When AgCuAu [P3m1, #156] is calculated with MACE-MPA-0 (machine-learned potential), the average volume per atom is 16.4 Å³/atom.
We ran PET-OMAD-S (machine-learned potential) on ordered Ge0.25Si0.75 [R3m, #160] (+0.8% biaxial strain in the (0001) plane) and found that its average volume per atom is 20.8 Å³/atom.
When TiIrGeSi [Cmmm] is calculated with optPBE-vdW, the average volume per atom is 15.0 Å³/atom.
We ran LDA on Cu4Si [I4/m] and found that its average volume per atom is 11.1 Å³/atom.